1. 3C-SiC in F-43m, Zn on Si's site, 3C polytype, charge +1, spin 3/2, about Td symmetry, nucleus: Si with 4 C at 1.88 to 1.89 Å, 3.46 Å from the atom with the most spin, mean of 12 alike: DD-PBE0 on HSE06 geometries (remark: the isotropic part lacks core polarization) ²⁹Si isotropic hyperfine coupling constant 1.57 MHz, anisotropic ²⁹Si hyperfine constant b (A∥ = a + 2b) -0.09 MHz